When a neutral Ca vacancy (site 2 of 2) in Ca8Sb5P (space group I-4) (28-atom cell) is calculated with r2SCAN meta-GGA, the average nearest-neighbor outward relaxation at the defect site is -0.267 Å and the largest displacement of a host atom is 1.821 Å. When a neutral Cd-on-Zn antisite (site 1 of 2) in MgCdZn2Te4 (space group I-4) (40-atom cell) is calculated with r2SCAN meta-GGA, the average nearest-neighbor outward relaxation at the defect site is 0.154 Å and the largest displacement of a host atom is 0.155 Å. When a neutral gadolinium monovacancy (V(Gd)) in GdMnSi (space group P4/nmm) (simulation box of 24 atoms) is calculated with DFT (PBEsol), the average nearest-neighbor outward relaxation at the defect site is -0.025 Å and the largest displacement of a host atom is 0.145 Å. When a neutral chlorine-on-selenium antisite (Cl(Se)) (site 3 of 3) in WSe6ICl6 (space group P-1) (simulation box of 28 atoms) is calculated with r2SCAN+D3(BJ), the average nearest-neighbor outward relaxation at the defect site is 0.343 Å and the largest displacement of a host atom is 0.568 Å.